Computed values

tetragonal Br2Cl4Cs2Te (I4/mmm, no. 139)
functional: optB88-vdW
me*: 0.51 m0

orthorhombic Ag3CuO12V4 (Immm, no. 71), (001) plane strained biaxially by -3%
functional: r²SCAN
remark: doubtful: the average over energy may be far from the value at the Fermi level itself, and can even change the other way
average DOS within approximately ±0.4 eV of the Fermi level: 0.310 states/eV per atom